Computed values

[DFT-PBEsol] Lu2AsTe (space group No. 194), lattice fixed to that of Sc2AsTe: mean nearest-neighbour distance = 2.745 angstrom, avg. NN distance at the Lu site (6 neighbors) = 2.807 angstrom
[PBEsol+DMFT] Ni3GeS4 (space group No. 7): max. long-lived d moment (PM state) = 0.341 μ_B, maximum equal-time d-shell moment = 1.067 μ_B, effective mass enhancement = 1.825